We ran DFT-HSE06 on neutral titanium on the cobalt site (Ti_Co) (4-fold site) in inverse spinel Co₂TiO₄ in Imma (28-atom host supercell) (remark: not the ground state; doubtful: the k-points may have missed a band edge, or a crossing of bands) and found that its calculated HOMO-LUMO energy gap ΔEHL is 0.318 eV.

We ran BLYP on an indium-on-tin substitution (In_Sn) in ordered SnSi₁.₅Ge₁.₅C in C2 (1 in every 6 substituted) and found that its calculated HOMO-LUMO energy gap ΔEHL is 0.000 eV.

When a fluorine-on-oxygen substitution (F_O) in Ba₂LaTaO₆ in R-3 (1 in every 18 substituted) is calculated with DFT-HSE06, the calculated HOMO-LUMO energy gap ΔEHL is 0.000 eV.

When a silicon-on-phosphorus substitution (Si_P) in BaMnP₂S₈ in P-3 (1 in every 6 substituted) is calculated with DFT-HSE06, the calculated HOMO-LUMO energy gap ΔEHL is 0.000 eV, the total magnetization of the cell is 8 Bohr magnetons and the max. atomic spin moment ms is 3.600 Bohr magnetons.

We ran WC on Ga₃As₂Sb in P2₁ and found that its calculated HOMO-LUMO energy gap ΔEHL is 0.000 eV.

When a rhodium-on-tellurium substitution (Rh_Te) (6-fold site) in beta-As₂Te₃ in R-3m (1 in every 21 substituted) is calculated with rev-vdW-DF2, the calculated HOMO-LUMO energy gap ΔEHL is 0.000 eV.

We ran DFT (LDA) on a titanium-on-indium substitution (Ti_In) (site 1 of 4) in In₄Ga₂PAs₅ in P1 (1 in every 12 substituted) (remark: doubtful: the moment doesn't fit the electron count, so bands are partly filled on this k-mesh) and found that its calculated HOMO-LUMO energy gap ΔEHL is 0.000 eV.

We ran DFT-r2SCAN on a magnesium-on-manganese substitution (Mg_Mn) in CsMnTe₂ in P-1 (1 in every 8 substituted) (remark: doubtful: the moment doesn't fit the electron count, so bands are partly filled on this k-mesh) and found that its calculated HOMO-LUMO energy gap ΔEHL is 0.000 eV.

When Ba₂SrNBi in P4/mmm is calculated with PBEsol+D3(BJ), the calculated HOMO-LUMO energy gap ΔEHL is 0.000 eV.

When ordered CdSe₀.₇₅Te₀.₂₅ in P3m1 is calculated with DFT-PBEsol, the calculated HOMO-LUMO energy gap ΔEHL is 0.000 eV.

We ran HISS on the neutral indium vacancy (V_In) (site 6 of 6) in In₃PAs₂ in P3m1 (48-atom host supercell) (remark: doubtful: the moment doesn't fit the electron count, so bands are partly filled on this k-mesh) and found that its calculated HOMO-LUMO energy gap ΔEHL is 0.000 eV, its total magnetization of the cell is 2 Bohr magnetons and its max. atomic spin moment ms is 0.326 Bohr magnetons.

When the neutral sulfur vacancy (V_S) in ordered InGaS₁.₅Se₁.₅ in R3 (40-atom host supercell) is calculated with LMBJ (remark: doubtful: the k-points may have missed a band edge, or a crossing of bands), the calculated HOMO-LUMO energy gap ΔEHL is 0.289 eV.

We ran DFT-HSE06 on a silver-on-palladium substitution (Ag_Pd) in ZrPd₂O₆ in P-31m (1 in every 6 substituted) and found that its calculated HOMO-LUMO energy gap ΔEHL is 0.000 eV, its total magnetization of the cell is 1 Bohr magnetons and its max. atomic spin moment ms is 0.447 Bohr magnetons.

When the neutral germanium vacancy (V_Ge) (site 1 of 2) in Ge₂Si₅ in I-4m2 (70-atom host supercell) is calculated with WC, the calculated HOMO-LUMO energy gap ΔEHL is 0.000 eV.

When Ba substituting for K (next to 3 Bi and 6 K) in RbK2Bi in P-6m2 (1 in 12) is calculated with DFT-r2SCAN (remark: doubtful: the moment doesn't fit the electron count, so bands are partly filled on this k-mesh), the calculated HOMO-LUMO energy gap ΔEHL is 0.000 eV.

We ran DFT (LDA) on a neutral H interstitial in In6NAs5 in Cm (36-atom cell) and found that its calculated HOMO-LUMO energy gap ΔEHL is 0.000 eV.